First-principles data

trigonal Cs2PbF6(11-20) slab (P-3m1, no. 164), 12.8 Å film; GAM; ionization potential: 7.9 eV
InGa5N6 (C2), (100) surface, 4.9 Å film; HSE06; ionization potential: 6.3 eV
tetragonal In2PbF4 (I4/mmm, no. 139), sheet, 3 layers; HSE06; ionization potential: 4.7 eV
monoclinic LaScNiS3(010) slab (P21/m, no. 11), 9.3 Å film; HLE16; ionization potential: 5.4 eV
monoclinic InAlCl6 (C2, no. 5), sheet, 4 layers; r²SCAN+D3(BJ); ionization potential: 8.2 eV
LiTlSe2 (I-42d), (110) surface, 10.5 Å film; PBEsol; ionization potential: 5.9 eV
monoclinic Pb3SSe2(010) slab (P21/m, no. 11), 8.5 Å film; HSE06; ionization potential: 5.0 eV
orthorhombic potassium aurate(III) (Cmcm, no. 63), (100)-oriented surface, 6.5 Å film; r2SCAN; ionization potential: 4.0 eV
orthorhombic K2TlCl3(001) slab (Immm, no. 71), 20.0 Å film; HSE06; ionization potential: 5.6 eV
K2PtAs2 (Cmcm), (100) surface, 6.3 Å film; PBEsol; ionization potential: 1.4 eV
Mg2CdHgSe4 (Cm), (010) surface, 10.7 Å film; LDA; ionization potential: 6.0 eV
orthorhombic KPbF2Br(100) slab (Cmcm, no. 63), 8.9 Å film; HISS; ionization potential: 7.3 eV